- RaAc2Sn3O10 (P4/mmm): HSE06 volume 15.3 Å³ per atom
- TiVH2 (P2/m): r2SCAN volume 8.7 Å³ per atom
- CsTl₇Te₄O₁₂ (Pc, No. 7): r2SCAN+rVV10 volume 20.3 Å³ per atom
- BaPr2S4 (P2/m): r2SCAN volume 32.0 Å³ per atom